Simulation summary

YGa3 (Pm-3m) was studied in PBE, where its average volume per atom equals 19.7 Å^3/atom.